crystal	system	theory	remark	energy with the rutile-structured bulk (P42/mnm) taken as zero [meV per cation]
I41/amd TiO2 (anatase) as a freestanding (100) slab 3 cation layers thick	clean slab	one-shot HSE06 on r²SCAN+rVV10 orbitals and geometries	not checked against measurements; it may have no barrier to the lower form; these methods wrongly put other TiO2 phases below rutile; only metastable	491.2